Formula & Space group & System & Functional & Result \\
\hline
rock-salt ZrC & Fm-3m & - & MS0 & density of states within about 0.2 eV of the Fermi energy 0.135 states/eV per atom \\
CaRh2TlSn & I4mm & at 5 GPa & GGA-PBEsol & density of states within about 0.2 eV of the Fermi energy 0.413 states/eV per atom \\
CdNSe₃ & R3̄ & - & mBEEF & density of states within about 0.2 eV of the Fermi energy 0.177 states/eV per atom \\
niobium monoxide & R3̄m & - & WC & density of states within about 0.2 eV of the Fermi energy 0.462 states/eV per atom; Fermi-surface average of vF 7.289 10⁵ m/s \\
Ir₃Al₅ & P2/m & on the lattice of Ag3Al5 & GGA-PBEsol & density of states within about 0.2 eV of the Fermi energy 0.520 states/eV per atom \\
SrHfAu2 & P4/mmm & on the lattice of SrHfPd2 & HISS & density of states within about 0.2 eV of the Fermi energy 0.502 states/eV per atom \\
MgRhNi₂C & P4/mmm & - & OFR2 & density of states within about 0.2 eV of the Fermi energy 0.670 states/eV per atom \\
NbPt3 & Pm-3m & +1% biaxial strain in the (001) plane & r²SCAN & density of states within about 0.2 eV of the Fermi energy 1.285 states/eV per atom; Fermi-surface average of vF 2.517 10⁵ m/s; total energy per atom referenced to zero strain 2.903 meV per atom; average in-plane stress (tensile positive) 2.873 GPa \\
Mg₆Ir₂Au & P3̄m1 & - & HSEsol & density of states within about 0.2 eV of the Fermi energy 0.336 states/eV per atom \\
Na₂MnSnSTe₃ & Cm & - & GGA-PBEsol & density of states within about 0.2 eV of the Fermi energy 0.225 states/eV per atom; spin polarization near the Fermi level -7.67 %; VRH shear modulus G 6.03 GPa; Hill Young's modulus EH 16.64 GPa; max. atomic spin moment ms 3.755 μB; Poisson's ratio νH in the Hill approximation 0.381 \\
TiNbMoZn & P4mm & -3% uniaxial strain along [001] & DFT-LDA & density of states within about 0.2 eV of the Fermi energy 0.757 states/eV per atom; Fermi-surface average of vF 3.107 10⁵ m/s; total energy per atom referenced to zero strain 8.491 meV per atom; uniaxial tensile stress (negative in compression) -6.231 GPa \\
ZrSi2CGe2 & Imm2 & +3% biaxial strain in the (100) plane & GGA-PBEsol & density of states within about 0.2 eV of the Fermi energy 0.335 states/eV per atom; average in-plane stress (tensile positive) 6.668 GPa \\